DFT results

Compound  System  Functional  Remark  NQCC C_Q for ¹⁷O [MHz]
amorphous mixed oxide of indium, gallium and zinc in the atomic proportions 3:2:1  O atom (bonded to 3 In and 1 Zn at 1.95 to 2.22 Å), sample 8, generated by quenching, no defect introduced  LAK on r2SCAN geometries  such values missed their lab check; a learned potential made the glass  2.06
amorphous ternary oxide containing gallium and zinc in a mole ratio of 2 to 1  O atom (bonded to 1 Ga and 2 Zn; 3.27 Å from the defect) at interstitial H (charge -1; as H on metal; nearest metals Ga at 1.5 Å, Ga at 3.3 Å, Zn at 3.3 Å, Ga at 3.3 Å and Ga at 3.4 Å)  LAK on r2SCAN geometries  such values missed their lab check; a learned potential made the glass; usually not the lowest form at this charge; includes a lasting rearrangement of the glass  4.34
amorphous mixed oxide of indium, gallium and zinc in the atomic proportions 1:4:1  O atom (bonded to 1 In, 2 Ga and 1 Zn at 1.83 to 2.11 Å), sample 7, generated by quenching, no defect introduced  r2SCAN with semicore states  such values missed their lab check; a learned potential made the glass  -2.71
amorphous In-Ga oxide (In:Ga = 1:2)  O atom (bonded to 2 In and 1 Ga; 3.40 Å from the defect) at interstitial H (charge +1; as a hydroxyl; nearest metals Ga at 2.4 Å, Ga at 2.5 Å, In at 3.0 Å, Ga at 3.2 Å and Ga at 3.3 Å)  HSE06 on r2SCAN geometries  such values missed their lab check; a learned potential made the glass; includes a lasting rearrangement of the glass  -4.59